DFT results

1. σ-Ta2Al (P42/mnm): r2SCAN D_calc 12.69 g/cm^3, decomposition energy (negative if stable) -40 meV per atom, cohesive energy (E_coh) 6.80 eV atom⁻¹, electronic density of states at the Fermi level N(EF) 0.52 per eV per atom; vs expt.: density = 12.774 g/cm³ (X-ray)
2. thorite (O₄SiTh): r2SCAN D_calc 6.65 g/cm^3, decomposition energy (negative if stable) -19 meV per atom, cohesive energy (E_coh) 7.29 eV atom⁻¹; vs expt.: density = 6.7 g/cm³ (thorite)
3. Nd2MgSnO6 (P21/c): HSE06 D_calc 6.95 g/cm^3, decomposition energy (negative if stable) 8 meV per atom
4. Hf4ZnN2 (P63/mmc): r2SCAN D_calc 12.37 g/cm^3, decomposition energy (negative if stable) 71 meV per atom, cohesive energy (E_coh) 6.45 eV atom⁻¹, electronic density of states at the Fermi level N(EF) 0.50 per eV per atom
5. alpha-FeNaO₂ (R3̄m): r2SCAN+U D_calc 4.33 g/cm^3, decomposition energy (negative if stable) -52 meV per atom; vs expt.: FeNaO2 (phase not stated): density = 4.05 g/cm³
6. CuMn₂O₆ (P3̄1m): r2SCAN+U D_calc 5.26 g/cm^3, decomposition energy (negative if stable) 151 meV per atom, electronic density of states at the Fermi level N(EF) 0.41 per eV per atom
7. In₄NaPd₂ (P4/mmm): r2SCAN D_calc 8.03 g/cm^3, decomposition energy (negative if stable) 71 meV per atom, cohesive energy (E_coh) 3.10 eV atom⁻¹, electronic density of states at the Fermi level N(EF) 0.32 per eV per atom
8. K₂Mn₃S₄ (P2/c): r2SCAN D_calc 2.92 g/cm^3, decomposition energy (negative if stable) -47 meV per atom, cohesive energy (E_coh) 3.87 eV atom⁻¹; vs expt.: K2Mn3S4 (orthorhombic): density = 2.85 g/cm³ (single crystal, pycnometry)
9. F₂₂O₄Te₅ (I4₁/a): r2SCAN D_calc 3.94 g/cm^3, decomposition energy (negative if stable) 1 meV per atom, cohesive energy (E_coh) 3.33 eV atom⁻¹
10. ZnBeGe2N4 (Pc): r2SCAN D_calc 5.59 g/cm^3, decomposition energy (negative if stable) 23 meV per atom, cohesive energy (E_coh) 4.55 eV atom⁻¹
11. MnPdF6 (R-3): r2SCAN D_calc 4.70 g/cm^3, decomposition energy (negative if stable) -55 meV per atom, cohesive energy (E_coh) 3.79 eV atom⁻¹
12. zinc-blende MgSe (F4̄3m): r2SCAN D_calc 3.27 g/cm^3, decomposition energy (negative if stable) 5 meV per atom, cohesive energy (E_coh) 3.59 eV atom⁻¹; vs expt.: MgSe (phase not stated): cohesive energy = 662 kJ/mol (heats of formation); MgSe (rock salt, Fm-3m): density = 4.21 g/cm³
13. Ba₂LuNbO₆ (Fm3̄m): r2SCAN D_calc 7.19 g/cm^3, decomposition energy (negative if stable) -85 meV per atom, cohesive energy (E_coh) 6.60 eV atom⁻¹
14. Cd₂MgSe₄Zn (I4̄2m): r2SCAN+rVV10 D_calc 4.99 g/cm^3, decomposition energy (negative if stable) 16 meV per atom, cohesive energy (E_coh) 3.04 eV atom⁻¹
15. ScInS3 (I41/amd): r2SCAN+rVV10 D_calc 3.68 g/cm^3, decomposition energy (negative if stable) 34 meV per atom, cohesive energy (E_coh) 4.68 eV atom⁻¹
16. Cu₂Ga₂SSe₃ (C2): r2SCAN D_calc 5.30 g/cm^3, decomposition energy (negative if stable) 4 meV per atom, cohesive energy (E_coh) 3.61 eV atom⁻¹
17. tetragonal S₂Si: r2SCAN D_calc 2.28 g/cm^3, decomposition energy (negative if stable) 22 meV per atom, cohesive energy (E_coh) 4.26 eV atom⁻¹; vs expt.: S2Si (Ibam): density = 2020 kg/m³, or 2.02 g/cm³ (298 K), cohesive energy = 4.21 eV per atom (heats of formation)
18. Al₂InN₃ (P6₃mc): r2SCAN D_calc 4.84 g/cm^3, decomposition energy (negative if stable) 115 meV per atom, cohesive energy (E_coh) 5.00 eV atom⁻¹
19. Ca5As3 (P63/mcm): r2SCAN D_calc 3.34 g/cm^3, decomposition energy (negative if stable) -22 meV per atom, cohesive energy (E_coh) 3.69 eV atom⁻¹, electronic density of states at the Fermi level N(EF) 0.06 per eV per atom; vs expt.: density = 3.42 g/cm³ (Mn5Si3 type, X-ray density)
20. Al5As3S3 (Cm): r2SCAN+rVV10 D_calc 3.05 g/cm^3, decomposition energy (negative if stable) 55 meV per atom, cohesive energy (E_coh) 4.23 eV atom⁻¹
21. HfCoBe (Pnma): r2SCAN D_calc 10.51 g/cm^3, decomposition energy (negative if stable) 71 meV per atom, cohesive energy (E_coh) 5.24 eV atom⁻¹, electronic density of states at the Fermi level N(EF) 0.72 per eV per atom
22. BiSb3F20 (C2): r2SCAN+D4 D_calc 4.80 g/cm^3, decomposition energy (negative if stable) -3 meV per atom
23. Ca₃Ga₄O₉ (Cmm2): r2SCAN+rVV10 D_calc 4.28 g/cm^3, decomposition energy (negative if stable) 5 meV per atom, cohesive energy (E_coh) 5.39 eV atom⁻¹
24. HMgRh₃ (Pm3̄m): r2SCAN D_calc 9.34 g/cm^3, decomposition energy (negative if stable) 34 meV per atom, cohesive energy (E_coh) 4.32 eV atom⁻¹, electronic density of states at the Fermi level N(EF) 0.48 per eV per atom
25. AlCa₃Zn (Cmcm): vdW-DF-cx D_calc 2.41 g/cm^3, decomposition energy (negative if stable) 44 meV per atom, electronic density of states at the Fermi level N(EF) 0.77 per eV per atom
26. orthorhombic LaO₃Sc: r2SCAN D_calc 5.78 g/cm^3, decomposition energy (negative if stable) -63 meV per atom, cohesive energy (E_coh) 7.13 eV atom⁻¹; vs expt.: density = 5.786 g/cm³ (perovskite, from unit-cell volume)
27. KGe3As3 (Pnma): r2SCAN D_calc 4.24 g/cm^3, decomposition energy (negative if stable) 18 meV per atom, cohesive energy (E_coh) 3.27 eV atom⁻¹
28. As₄Hg₂SiSn (I4̄): r2SCAN+rVV10 D_calc 6.80 g/cm^3, decomposition energy (negative if stable) 31 meV per atom, cohesive energy (E_coh) 2.79 eV atom⁻¹, electronic density of states at the Fermi level N(EF) 0.00 per eV per atom
29. LaZnGa3 (I4mm): r2SCAN D_calc 6.92 g/cm^3, decomposition energy (negative if stable) -8 meV per atom, cohesive energy (E_coh) 3.37 eV atom⁻¹, electronic density of states at the Fermi level N(EF) 0.24 per eV per atom
30. Al₃Co₂ (P3̄m1): r2SCAN D_calc 4.93 g/cm^3, decomposition energy (negative if stable) 127 meV per atom, cohesive energy (E_coh) 4.40 eV atom⁻¹, electronic density of states at the Fermi level N(EF) 0.69 per eV per atom
31. SiTi₂ (I4/mmm): r2SCAN D_calc 4.45 g/cm^3, decomposition energy (negative if stable) 352 meV per atom, cohesive energy (E_coh) 5.04 eV atom⁻¹, electronic density of states at the Fermi level N(EF) 0.44 per eV per atom
32. AgF₅Na₄ (Immm): r2SCAN D_calc 3.83 g/cm^3, decomposition energy (negative if stable) 15 meV per atom, cohesive energy (E_coh) 3.74 eV atom⁻¹